Compound	System	Functional	Result
2H-AlN	Ge-vacancy pair (Ge_{Al}–V_{N}), q = -2	DFT-r2SCAN	net atomic charge from Bader analysis for one N atom 3.1 Å from the center of the defect -2.42 e; net atomic charge from Bader analysis for one Al atom 3.2 Å from the center of the defect 2.41 e; mean Bader charge per atom for 3 Al atoms lying 3.4 Å from the defect center 2.41 e; net atomic charge from Bader analysis for one Al atom 3.6 Å from the center of the defect 2.41 e
β-N4Si3	Hf-Mg pair (Hf_{Si}–Mg_{Si}), q = 0	DFT-r2SCAN	net atomic charge from Bader analysis for one N atom 4.5 Å from the center of the defect -2.30 e